Task: estimate the r2SCAN+rVV10 result for a Si atom (bonded to 3 H, and to 3 Ru of the surface) of intact adsorbed SiH2 on Ru(0001) surface with a monolayer of hydrogen adsorbed at fcc hollow sites (coverage 0.99 × 10¹⁴ cm⁻²) (remark: a bond of the surface opens).
Answer: shortest Si–H bond length 1.49 Å, d_max(Si–H) 1.66 Å, shortest Si(adsorbate)–Ru(surface) bond length 2.36 Å, max. Si-Ru bond length (adsorbate-substrate) 2.84 Å and z coordinate relative to the highest non-hydrogen atom of the slab without adsorbate 2.1 Å